DFT results

r2SCAN+rVV10 run on film of P4/mmm Ba2Nb5O9 (001) on P6_3/mmc Cr2AlC (10-10) finished: work of separation = 1.15 J/m², shortest distance across = 1.80 Å, contact potential = -1.23 eV
r2SCAN+rVV10 run on film of P6_3/mmc Hf (10-11) on Pca2_1 HfO2 (110) (remark: this method failed a lab check: work of separation) finished: work of separation = 2.43 J/m²
r2SCAN+rVV10 run on film of Fm-3m Xe (110) on Pn-3m Cu2O (110) finished: work of separation = 0.28 J/m², shortest distance across = 2.67 Å, interface dipole = -1.38 eV
r2SCAN+rVV10 run on film of I4/mmm TiAl3 (001) on Im-3m V (100) finished: work of separation = 3.67 J/m², shortest distance across = 2.48 Å, contact potential = 0.59 eV
r2SCAN+rVV10 run on film of R-3 MgPSe3 (0001) on R-3m YOF (0001) finished: work of separation = 0.35 J/m², shortest distance across = 3.28 Å, interface dipole = -0.31 eV
r2SCAN+rVV10 run on film of P6/mmm TaB2 (10-12) on Fddd BaAu2P4 (011) (remark: this method failed a lab check: work of separation) finished: work of separation = 2.55 J/m²
r2SCAN+rVV10 run on film of P4/nmm ThOS (001) on Pm-3m PbTiO3 (100) finished: work of separation = 0.82 J/m², shortest distance across = 2.64 Å, interface dipole = -0.62 eV
r2SCAN+rVV10 run on film of Fm-3m AcH2 (110) on Pbcn MgTe2O5 (001) (remark: this method failed a lab check: work of separation) finished: work of separation = 4.07 J/m²
r2SCAN+rVV10 run on film of P6_3mc CdS (10-10) on I4/m Ga2Te5 (100) finished: work of separation = 0.34 J/m², shortest distance across = 2.92 Å, interface dipole = 0.46 eV
r2SCAN+rVV10 run on film of Pm-3m LaSn3 (110) on F-43m CdS (110) (remark: this method failed a lab check: work of separation) finished: work of separation = 0.94 J/m²
r2SCAN+rVV10 run on P63/mmc MoS2(0001) on F-43m SiC(111)B finished: work of separation = 0.72 J/m², shortest distance across = 2.28 Å, interface dipole = -0.28 eV
r2SCAN+rVV10 run on film of P4/mmm CoPt (001) on P4/nmm PaAs2 (001) finished: work of separation = 2.91 J/m², shortest distance across = 2.42 Å, contact potential = 0.62 eV
r2SCAN+rVV10 run on Fm-3m Mg2Si(110) on P212121 Ag2SiO3(011) finished: work of separation = 2.60 J/m², shortest distance across = 1.97 Å, interface dipole = -0.28 eV
r2SCAN+rVV10 run on film of Pm-3m Mg3NF3 (100) on Fm-3m NiO (100) finished: work of separation = 2.37 J/m², shortest distance across = 2.12 Å, interface dipole = 0.02 eV
r2SCAN+rVV10 run on film of R-3c Ni3C (01-12) on P6/mmm TaB2 (10-11) finished: work of separation = 4.13 J/m², shortest distance across = 1.95 Å, contact potential = 0.13 eV
r2SCAN+rVV10 run on I41/amd Mo2N(001) on F-43m TiCoSb(100) (remark: this method failed a lab check: work of separation) finished: work of separation = 2.89 J/m²
r2SCAN+rVV10 run on film of P-3m1 La2O2Se (01-11) on Pmn2_1 Cu2MgSiS4 (110) finished: work of separation = 0.68 J/m², shortest distance across = 1.93 Å, interface dipole = -0.92 eV
r2SCAN+rVV10 run on film of Fm-3m SnTe (110) on Pnnm RuSb2 (110) finished: work of separation = 1.17 J/m², shortest distance across = 2.65 Å, interface dipole = 0.05 eV
r2SCAN+rVV10 run on Fm-3m Pt(100) on I213 Hg3S2Cl2(100) (remark: this method failed a lab check: work of separation) finished: work of separation = 2.15 J/m²
r2SCAN+rVV10 run on film of P4_2/mnm IrO2 (110) on Fm-3m NaBr (100) (remark: this method failed a lab check: work of separation) finished: work of separation = 0.89 J/m²
r2SCAN+rVV10 run on film of P6_3/mmc WS2 (0001) on R-3m CaCN2 (11-20) finished: work of separation = 0.37 J/m², shortest distance across = 2.96 Å, interface dipole = 0.10 eV
r2SCAN+rVV10 run on Ni (111) on Ta3N5 (110) (pseudobrookite type) (remark: this method failed its lab check) finished: work of separation = 2.18 J/m², work of adhesion (at most twice the metal's surface energy) = 2.18 J/m², contact angle = 97 degrees
r2SCAN+rVV10 run on Pca21 HfO2(210) on Pnma Ca2GeO4(010) finished: work of separation = 2.24 J/m², shortest distance across = 2.02 Å, interface dipole = 0.99 eV
r2SCAN+rVV10 run on Fd-3m ZnGa2O4(110) on P-4m2 AlInAs2(112) [zincblende (110)] finished: work of separation = 1.37 J/m², shortest distance across = 1.80 Å, interface dipole = 0.21 eV